First-principles data

## trigonal NbWZr$_{2}$S$_{8}$ in P3m1, at p = 0.5 GPa
rVV10 results
density of states within about 0.4 eV of the Fermi level: 0.362 states/eV per atom

## rhombohedral ordered Hf$_{0.75}$Ti$_{0.25}$Se$_{2}$ in R-3m
rev-vdW-DF2 results
density of states within about 0.4 eV of the Fermi level: 0.199 states/eV per atom

## monoclinic Y$_{5}$O$_{7}$ in C2/m, +3% strain applied along the [010] axis
HSE06 hybrid DFT results
density of states within about 0.4 eV of the Fermi level: 0.117 states/eV per atom
energy relative to the unstrained cell: 9.187 meV/atom
uniaxial stress, positive in tension: 7.163 GPa

## tetragonal ordered BaCoSi$_{0.25}$Ge$_{0.75}$ in I4mm
r2SCAN meta-GGA results
density of states within about 0.4 eV of the Fermi level: 0.686 states/eV per atom

## Sc6CoNi in Pmmm
DFT (PBEsol) results
density of states within about 0.4 eV of the Fermi level: 1.384 states/eV per atom
spin polarisation near the Fermi level: 1.88 %
largest spin moment on one atom: 0.138 μB
energy relative to the I4/mmm order: -0.856 meV/atom

## tetragonal Ta$_{3}$Ge in I-4, lattice parameters set to Ta$_{3}$Si values
DFT (PBEsol) results
density of states within about 0.4 eV of the Fermi level: 0.646 states/eV per atom
shear modulus (Hill average): 85.15 GPa
Young's modulus (Hill average): 228.0 GPa
elastic constant C11: 325.3 GPa
elastic constant C12: 214.3 GPa
elastic constant C13: 162.7 GPa

## trigonal InBi$_{4}$Se$_{7}$ in P-3m1, (0001) plane strained biaxially by -1%
rVV10 results
remark: doubtful: the average over energy may be far from the value at the Fermi level itself, and can even change the other way
density of states within about 0.4 eV of the Fermi level: 0.241 states/eV per atom

## orthorhombic Ag$_{2}$ZnGeSe$_{3}$Te in Ama2
DFT (PBEsol) results
density of states within about 0.4 eV of the Fermi level: 0.390 states/eV per atom
energy relative to the Cm order: 34.01 meV/atom

## tetragonal ordered Zr$_{0.5}$Ti$_{0.5}$Ir$_{2}$Cu in P4/mmm, at p = 8 GPa
vdW-DF2 results
density of states within about 0.4 eV of the Fermi level: 0.715 states/eV per atom

## AlGa3Sn4Se4 in Pm, on the lattice of AlGa3Sn4Te4
rVV10 results
density of states within about 0.4 eV of the Fermi level: 0.240 states/eV per atom

## trigonal ordered ZrSe$_{1.2}$Te$_{0.8}$ in P-3m1, (0001) plane strained biaxially by -0.5%
HSE12s+SOC results
density of states within about 0.4 eV of the Fermi level: 0.190 states/eV per atom

## monoclinic Fe$_{3}$Au$_{5}$ in P2/m
DFT (PBEsol) results
remark: not the ground state
density of states within about 0.4 eV of the Fermi level: 1.135 states/eV per atom
largest spin moment on one atom: 3.029 μB

## MnAl3 in P42/mnm, +0.8% biaxial strain in the (001) plane
MN15-L results
density of states within about 0.4 eV of the Fermi level: 0.491 states/eV per atom
spin polarisation near the Fermi level: -44.30 %
largest spin moment on one atom: 2.449 μB

## monoclinic W$_{2}$Pt$_{2}$AlCu in P2$_{1}$/m
LDA (VWN) results
density of states within about 0.4 eV of the Fermi level: 0.542 states/eV per atom

## Zr2TiCrS8 in P-3m1
PBEsol+SOC results
density of states within about 0.4 eV of the Fermi level: 0.328 states/eV per atom
largest spin moment on one atom: 2.554 μB
largest orbital moment on one atom, in size: 0.026 μB

## trigonal CuZrF$_{6}$ (copper(II) hexafluorozirconate) in P-3
mBEEF results
density of states within about 0.4 eV of the Fermi level: 0.276 states/eV per atom
spin polarisation near the Fermi level: -100 %
largest spin moment on one atom: 0.787 μB

## Ba8Cu3Au3Zn2 in P1
DFT-LDA results
density of states within about 0.4 eV of the Fermi level: 0.673 states/eV per atom

## rock-salt zirconium nitride in Fm-3m
r²SCAN+SOC results
density of states within about 0.4 eV of the Fermi level: 0.306 states/eV per atom

## cubic Rb$_{2}$MnFeC$_{6}$N$_{6}$ in Fm-3m, +0.5% strain applied along the [111] axis
r2SCAN meta-GGA results
density of states within about 0.4 eV of the Fermi level: 0.258 states/eV per atom
spin polarisation near the Fermi level: -99.98 %
largest spin moment on one atom: 1.006 μB
energy relative to the unstrained cell: 0.010 meV/atom
uniaxial stress, positive in tension: 0.036 GPa

## monoclinic Mg$_{2}$ZnAl in Pm
r²SCAN-L results
density of states within about 0.4 eV of the Fermi level: 0.342 states/eV per atom

## Fe2Si in P-3m1, spins ferromagnetic
DFT-LDA results
density of states within about 0.4 eV of the Fermi level: 0.753 states/eV per atom
spin polarisation near the Fermi level: 9.06 %
largest spin moment on one atom: 2.380 μB

## C2Cl4N3Bi in Cmcm
rVV10 results
density of states within about 0.4 eV of the Fermi level: 0.546 states/eV per atom

## monoclinic Ag$_{6}$Cu$_{3}$AlIn$_{2}$ in C2/m
DFT (PBEsol) results
density of states within about 0.4 eV of the Fermi level: 0.294 states/eV per atom

## tetragonal Sc$_{4}$Hf$_{2}$TlIn in P4/mmm
DFT-LDA results
density of states within about 0.4 eV of the Fermi level: 1.049 states/eV per atom